DFT results

triclinic V3SbO10 in P1 | r²SCAN | density: 4.86 g/cm³ | energy above competing phases: 47 meV/atom | cohesive energy: 5.39 eV/atom
Ti2Ge3Si in Pmma | r²SCAN | density: 6.06 g/cm³ | energy above competing phases: 52 meV/atom | cohesive energy: 4.70 eV/atom | states at Fermi level: 0.24 per eV per atom